Calculated properties

1. (110)-oriented TaRh$_2$Al surface [P4/mmm, no. 123], 6.1 Å thick film: BEEF-vdW (remark: doubtful: it includes the strain energy of another functional's geometry) surface energy 2.36 J/m²
2. Ba$_2$CuGa$_7$ [Cmm2, no. 35], Ga-site Ge (site 1 of 5), substituted fraction x = 1/21: DFT-PBEsol (remark: doubtful) density of states within about 0.4 eV of the Fermi level 0.334 states/eV per atom
3. Ag$_6$GeSO$_8$ [I4$_1$/amd, no. 141], Ag-site W (5-fold site), substituted fraction x = 1/12: DFT-PBEsol substitution energy 0.20 eV
4. (001)-oriented monoclinic GeO$_2$ surface, 9.6 Å thick film: DFT-HSE06 mean distance to the nearest neighbour 1.796 Å, distance between the film's outermost nuclei 9.428 Å, shortest distance between two atoms 1.745 Å
5. Sc$_4$RuCu$_2$Ga [R$\bar{3}$m, no. 166], neutral Ga on the Sc site (next to 4 Cu, 1 Ga, 3 Ru and 6 Sc), 32-atom cell, μ$_i$ = μ$_i$(pure element): r2SCAN+SOC formation energy 0.61 eV
6. ordered ZnSe$_{0.5}$Te$_{0.5}$ [R3m, no. 160], neutral Zn on the Te site, periodic cell with 28 atoms: DD-RSH-CAM theoretical widest gap near the Fermi level 1.277 eV, theoretical gap between filled and empty levels 0.964 eV [experiment: undoped ZnSe0.5Te0.5 (alloy, F-43m): band gap 2.3 eV]
7. (100)-oriented VGeSb surface [P4/nmm, no. 129], 5.4 Å thick film: HSEsol (remark: doubtful) work function 4.41 eV
8. (0001)-oriented NbMo$_6$ surface [R$\bar{3}$m, no. 166], 12.7 Å thick film: SCAN+rVV10 work function 4.12 eV